First-principles data

| Formula | Symmetry | Case | Theory | Remark | Result |
|---|---|---|---|---|---|
| B1 lead selenide | - | interstitial Li atom (Li(i)), using elemental reference phases for the atomic chemical potentials | rev-vdW-DF2 with HSE06 band edges | a lower state may be missing; not checked against measurements | formation energy with Fermi level in mid gap -0.82 eV; most stable charge with Fermi level in mid gap 1 e |
| Ga3AlP4 | P-43m | Y at the Ga position (YGa), ordered alloy, chemical potentials referenced to the elemental phases | rev-vdW-DF2 with HSE06 band edges | not converged with the cell's size; not checked against measurements | formation energy with Fermi level in mid gap -0.02 eV; most stable charge with Fermi level in mid gap 0.00 e |
| GaAl3P4 | P-43m | Ba at the Ga position (BaGa), ordered alloy, chemical potentials referenced to the elemental phases | rev-vdW-DF2 with HSE06 band edges | not converged with the cell's size; not checked against measurements | formation energy with Fermi level in mid gap 2.00 eV; most stable charge with Fermi level in mid gap -1 e |
| HfZrO4 (HZO) | P-1 | Sc at the Zr position (ScZr), ordered alloy, chemical potentials referenced to the elemental phases | DFT-HSE06 | a hybrid suits this metal reservoir poorly; not checked against measurements | formation energy with Fermi level in mid gap 0.82 eV; most stable charge with Fermi level in mid gap -1 e; formation energy with Fermi level at valence band top (charge +2) 1.20 eV; formation energy with Fermi level at valence band top (charge +1) 1.59 eV; formation energy with Fermi level at valence band top (charge -1) 3.55 eV |
| orthorhombic Sb2Se3 | Pnma | interstitial Ar, with the pure elements as reservoirs | r²SCAN+rVV10 with HSE06 band edges | a lower state may be missing; not converged with the cell's size; not checked against measurements | formation energy with Fermi level in mid gap 1.56 eV; most stable charge with Fermi level in mid gap 0.00 e |
| rutile magnesium fluoride | - | interstitial Au atom (Au(i)), using elemental reference phases for the atomic chemical potentials | r²SCAN with HSE06 band edges | a lower state may be missing; not checked against measurements | formation energy with Fermi level in mid gap 5.99 eV; most stable charge with Fermi level in mid gap 1 e |
| 2H-molybdenum diselenide | P63/mmc | Sc at the Mo position (ScMo), using elemental reference phases for the atomic chemical potentials | r²SCAN+rVV10 with HSE06 band edges | not checked against measurements | formation energy with Fermi level in mid gap -0.56 eV; most stable charge with Fermi level in mid gap -1 e |
| magnesium aluminate spinel | - | Ce at the Al position (CeAl), using elemental reference phases for the atomic chemical potentials | DFT-HSE06 | a hybrid suits this metal reservoir poorly; not checked against measurements | formation energy with Fermi level in mid gap 1.70 eV; most stable charge with Fermi level in mid gap 1 e; formation energy with Fermi level at valence band top (charge +1) -1.89 eV; formation energy with Fermi level at valence band top (charge 0) 1.94 eV; formation energy with Fermi level at valence band top (charge -1) 9.04 eV |